1. Zr<sub>3</sub>TiTa<sub>6</sub>Si<sub>8</sub> (space group P1, no. 1): DFT-PBEsol density of states N(E) averaged over approximately E<sub>F</sub> ± 0.4 eV 0.373 states/eV per atom
2. C<sub>2</sub>Cl<sub>4</sub>N<sub>3</sub>P (space group Cmcm, no. 63), at 4 GPa: r2SCAN+D3(BJ) lattice constant a 6.455 Å, cell parameter along the b axis 12.40 Å, unit-cell parameter c 8.141 Å, density ρ 2.435 g/cm³, ⟨d<sub>NN</sub>⟩ 1.551 Å, minimum first-shell coordination distance d<sub>min</sub> of Cl 1.731 Å
3. ScInTa<sub>2</sub>O<sub>8</sub> (space group P2, no. 3): SevenNet-l3i5 (machine-learned potential) lowest q = 0 optical phonon frequency ν<sub>opt</sub> (minus sign if imaginary) 101.5 cm^-1
4. MoWTl<sub>2</sub>O<sub>8</sub> (space group Immm, no. 71): DFT-r2SCAN lattice constant a 6.241 Å, cell parameter along the b axis 7.062 Å, unit-cell parameter c 7.184 Å, density ρ 8.564 g/cm³, ⟨d<sub>NN</sub>⟩ 1.971 Å
5. Pd<sub>3</sub>TeSe<sub>5</sub> (space group R3, no. 146), using the Pt<sub>3</sub>TeSe<sub>5</sub> cell parameters: HSE06+D3(BJ) theoretical E<sub>gap</sub> 0.00 eV
6. AuCu<sub>5</sub> (space group P2<sub>1</sub>/m, no. 11), using the AuZn<sub>5</sub> cell parameters: DFT-r2SCAN theoretical E<sub>gap</sub> 0.00 eV
7. Ca2MgSbBi (space group Cmc21): MACE-MPA-0 (machine-learned potential) formation enthalpy -0.81 eV atom⁻¹
8. Mn<sub>5</sub>B<sub>2</sub> (space group C2/c, no. 15): DFT-HSE06 (remark: doubtful: the result may owe much to the strain of another method's geometry) magnetic moment 2.10 Bohr magnetons per atom
9. In<sub>3</sub>GaPAs<sub>3</sub> (space group Cm, no. 8), +2% (001) biaxial strain: DFT-HSE06 theoretical E<sub>gap</sub> 0.40 eV
10. Ta2Ru4NiPt (space group P4/mmm): DFT-r2SCAN theoretical E<sub>gap</sub> 0.00 eV
11. TaCo<sub>4</sub>Au (space group F-43m, no. 216), non-spin-polarized: DFT-HSE06 density of states N(E) averaged over approximately E<sub>F</sub> ± 0.2 eV 0.970 states/eV per atom
12. SnSi3O8 (space group C2), +1.5% biaxial strain in the (001) plane: rigid-ion Morse (force field) volume 15.3 Å³ per atom
13. Au3TaSe4 (space group Imm2): DFT-r2SCAN formation enthalpy -0.25 eV atom⁻¹
14. Cs5AuO2Te (space group P4/mmm), +0.75% uniaxial strain along [001]: SCAN+rVV10 (remark: doubtful) hole effective mass (harmonic mean over directions) 1.934 m_0
15. B6As5Sb (space group Pm), -3% biaxial strain in the (100) plane, other dimensions held: GLLB-SC theoretical E<sub>gap</sub> 0.93 eV
16. TiNi<sub>3</sub>Si<sub>2</sub> (space group C2/m, no. 12), using the ZrNi<sub>3</sub>Si<sub>2</sub> cell parameters: DFT-r2SCAN ⟨d<sub>NN</sub>⟩ 2.320 Å, average Ti-site bond length (first coordination sphere) 2.931 Å
17. La2CoPt3Ge4 (space group P-4m2), spins ferromagnetic: DFT-r2SCAN magnetic moment 0.13 Bohr magnetons per atom
18. GaAs5 (space group Cc), at 6 GPa: HSE12s theoretical E<sub>gap</sub> 0.00 eV
19. PbAl<sub>2</sub>HfO<sub>6</sub> (space group Amm2, no. 38): vdW-DF-cx (remark: doubtful) hole effective mass (harmonic mean over directions) 1.162 m_0
20. Sc<sub>2</sub>Ge<sub>2</sub>O<sub>7</sub> (space group P4<sub>3</sub>2<sub>1</sub>2, no. 96): DSH theoretical lowest direct band-gap energy E<sub>dir</sub> 7.422 eV
21. PtIn2GeO6 (space group R3), +1.2% uniaxial strain along [0001]: vdW-DF2 theoretical lowest direct band-gap energy E<sub>dir</sub> 0.944 eV
22. HfV<sub>2</sub>SiC<sub>4</sub> (space group P3m1, no. 156), at 16 GPa: DFT-PBEsol volume 11.0 Å³ per atom
23. Ir<sub>5</sub>Ni (space group Amm2, no. 38): MACE-MPA-0 (machine-learned potential) lowest q = 0 optical phonon frequency ν<sub>opt</sub> (minus sign if imaginary) 77.03 cm^-1
24. CoPt2PdSi4 (space group Pm): SevenNet-l3i5 (machine-learned potential) compression modulus 160 GPa
25. LuCuCoP<sub>2</sub> (space group I-4m2, no. 119): PET-OMat-S (machine-learned potential) formation enthalpy -0.77 eV atom⁻¹
26. KPbBr<sub>3</sub> (space group R-3c, no. 167): DFT-HSE06 density ρ 4.158 g/cm³, ⟨d<sub>NN</sub>⟩ 3.068 Å, lattice constant a 8.238 Å, unit-cell parameter c 19.82 Å, average nearest-neighbor distance at the 3-coordinate K site 3.269 Å
27. CsRb<sub>2</sub>ReO<sub>4</sub> (space group P-42<sub>1</sub>m, no. 113): DFT (LDA) energy relative to the I-4 ordering -2.242 meV/atom
28. Co<sub>2</sub>CuAl (space group P4/mmm, no. 123): DFT (LDA) (remark: doubtful: it includes the strain energy of another functional's geometry) formation enthalpy -0.16 eV atom⁻¹
29. BaSrAg<sub>2</sub>P<sub>2</sub> (space group P-3m1, no. 164): DFT (LDA) formation enthalpy -0.81 eV atom⁻¹
30. Ti<sub>2</sub>VSnSe<sub>8</sub> (space group P3m1, no. 156), using the W<sub>2</sub>VSnSe<sub>8</sub> cell parameters: r2SCAN+rVV10 density of states N(E) averaged over approximately E<sub>F</sub> ± 0.4 eV 0.346 states/eV per atom, spin polarisation near the Fermi level 39.65 %, largest on-site spin moment 1.394 μB
31. Sc<sub>4</sub>ZrTaCo<sub>6</sub> (space group I4/mmm, no. 139): PBEsol+DMFT max. long-lived d moment (PM state) 0.410 μB, largest instantaneous d-shell magnetic moment 1.473 μB, quasiparticle mass renormalisation 1.663
32. NbW4Mo2 (space group Cm), +1.5% biaxial strain in the (001) plane: DFT-PBEsol density of states N(E) averaged over approximately E<sub>F</sub> ± 0.2 eV 0.421 states/eV per atom, strain-induced change in total energy 10.47 meV/atom, ⟨σ<sub>∥</sub>⟩ (tension positive) 7.071 GPa